Simulation summary

ωB97X-D3(BJ) run on the transition state of the gas-phase reaction MoO2Br2 + Si(OH)(CH3)(OSiH3)2 → MoO(OSi(CH3)(OSiH3)2)(OH)Br2, singlet path; second reactant: a molecular model of a silanol beside a methyl; surface modeled: a low-k organosilicate finished: H-O distance (breaking bond) = 1.28 Å, H-O Mayer bond order (breaking bond) = 0.34, Mo-O distance (forming bond) = 2.11 Å, Mo-O Mayer bond order (forming bond) = 0.55, H-O distance (forming bond) = 1.16 Å, H-O Mayer bond order (forming bond) = 0.53
ωB97X-D3(BJ) run on product complex of the gas-phase protolysis Ir(acac)3 + HCl → Ir(acac)2Cl + Hacac, singlet; Hacac: acetylacetone (enol), acac: acetylacetonate finished: H-O distance (bond that the reaction forms) = 0.99 Å, H-O Mayer bond order (bond that the reaction forms) = 0.90